* ordered Ga₀.₅Al₀.₅P [P4̄m2, No. 115]: MACE-MPA-0 (machine-learned potential) energy per atom referenced to the R3m atomic arrangement -1.437 meV per atom